DFT results

Compound & Space group & System & Method & Remark & Result \\
\hline
HfTi3Au4 & Fmm2 & - & r2SCAN meta-GGA & - & net moment 0.50 μB per atom \\
HfVGa & P4/nmm & (100) slab, film 9.2 angstroms in thickness & r2SCAN meta-GGA & - & surface energy 2.42 J/m² \\
WMoS3Se & - & In on the W site (In_W) in a sheet, 1 out of 6 & HSE06 hybrid DFT & doubtful & ionization potential 6.11 eV \\
GaAl4P4As & Cm & neutral P vacancy (V_P) (site 1 of 4), relative to the pure elements, supercell of 30 atoms & GGA-PBEsol & - & defect formation energy 4.18 eV \\
LaCoBN & P4/nmm & C on the B site (C_B), 1 out of 8 & r2SCAN+SOC & - & density of states within about 0.4 eV of the Fermi level 0.194 states/eV per atom \\
Ba2Pt3ZnSi4 & P-4m2 & neutral Zn-on-Pt antisite (Zn_Pt) (5-fold site), relative to the pure elements, supercell of 30 atoms & DFT-LDA & doubtful: it includes the strain energy of another functional's geometry & defect formation energy 1.66 eV \\
ZrPt7Ge2 & Fmmm & Cu on the Pt site (Cu_Pt) (10-fold site), 1 out of 21 & GGA-PBEsol & - & substitution energy 0.82 eV \\
MnCu2Zn6 & C2/m & - & vdW-DF-cx & not the ground state & density of states within about 0.2 eV of the Fermi level 0.422 states/eV per atom; spin polarisation near the Fermi level -34.84 %; largest spin moment on one atom 3.172 μB \\
Mg3Y3IrZn2 & P-62m & - & optB88-vdW & - & density of states within about 0.2 eV of the Fermi level 1.154 states/eV per atom \\
Pt8Ag & P-31m & (0001) slab, film 6.8 angstroms in thickness & DFT-LDA & doubtful: it includes the strain energy of another functional's geometry & surface energy 2.05 J/m² \\
La4Au2Ag3 & P-3m1 & (11-20) slab, film 10.2 angstroms in thickness & r2SCAN+SOC & - & work function 3.02 eV \\
copper zinc silicon selenide & Pmn2_1 & In on the Zn site (In_Zn), 1 out of 4 & r2SCAN+D3(BJ)-ATM & - & substitution energy 1.40 eV \\